First-principles data

Ag₂MgSnSe₄ (silver magnesium tin selenide) (I4̄2m), 119Sn Mössbauer spectroscopy
functional: r²SCAN+rVV10
Sn isomer shift δ (vs. CaSnO₃ or SnO₂): 1.65 mm/s
Sn quadrupole splitting: -0.13 mm/s
Sn-site Vzz: 1.61 ×10²¹ V/m²
EFG asymmetry parameter η at the Sn site: 0.00

ScCo₂P₂ (scandium cobalt phosphide) (P4/nmm)
functional: DFT (r2SCAN)
bare Drude plasma energy: 4.24 eV
minimum Drude plasma frequency over polarization directions: 3.16 eV
lowest-energy plasmon: 20.68 eV
solar absorptance of an opaque sample: 48 %
daylight transmittance of a 10 nm film: 25 %
width of the energy range where the principal components of Re ε differ in sign: 0.00 eV

Hf₃Ir₂Sn₃ intermetallic (P6̄2m)
functional: DFT (r2SCAN)
CIE 1976 lightness: 78
a*: -1
CIE b*: 1
CIELAB chroma: 1

ZrCl4 (P2/c)
functional: hybrid DFT (HSE06)
computed E_gap: 4.78 eV

Sc₆FeGa₂ intermetallic (P6̄2m)
functional: DFT (r2SCAN)
mean imaginary part of the interband dielectric function from 800 to 2500 nm: 35

Sc₄NiPt₃ intermetallic (Pmmm)
functional: DFT (r2SCAN)
average Bader charge of Sc: 1.64 e
average Bader charge of Ni: -1.24 e
average Bader charge of Pt: -1.77 e

Cs₃RbTl₂Br₆ (cesium rubidium thallium bromide) (C2/m)
functional: r²SCAN+rVV10
mean Bader atomic volume of cesium: 40.2 Å^3
mean Bader atomic volume of rubidium: 29.4 Å^3
mean Bader atomic volume of thallium: 34.6 Å^3
mean Bader atomic volume of bromine: 45.3 Å^3

Co2RhIr2 (P-3m1)
functional: DFT (r2SCAN)
C11: 537 GPa
C12: 196 GPa
C13: 149 GPa
C33: 509 GPa
C44: 135 GPa
C14: 12.3 GPa

Na₃Mn₂O₆ (sodium manganese oxide) (C2)
functional: r²SCAN+U
average volume per atom: 11.2 Å³/atom

La₃GeTe₂ (Immm)
functional: r²SCAN+rVV10
optical dielectric constant (real part, 633 nm): 6.3
imaginary dielectric function ε2(633 nm): 7.1

Hf2Cu3Au (P4mm)
functional: DFT (r2SCAN)
enthalpy of formation: -0.23 eV atom⁻¹

La₃AlSi₂ (lanthanum aluminum silicide) (Pnma)
functional: DFT (r2SCAN)
bulk elastic modulus: 51 GPa

Y₃SnN (yttrium tin nitride) (Pm3̄m)
functional: DFT (r2SCAN)
enthalpy of formation: -1.20 eV atom⁻¹

Sc3GaN (Pm-3m)
functional: DFT (r2SCAN)
enthalpy of formation: -1.29 eV atom⁻¹

Li2V2Se3S (P3m1)
functional: r²SCAN shifted to the HSE06 gap
long-wavelength index of refraction: 3.24
high-frequency dielectric constant: 10.5
refractive index at a wavelength of 589 nm: 3.41
double refraction at long wavelengths: 0.845
optical birefringence at 589 nm: 1.365
optical absorption edge at 1 μm⁻¹ (direct transitions only): 1.36 eV

FrCrP2S7 (C2)
functional: r²SCAN+rVV10
hole mass along an axis tilted 15° from [101]: 3.6 mₑ
hole mass along an axis tilted 2° from [101̄]: 6.0 mₑ
effective hole mass parallel to b: 8.3 mₑ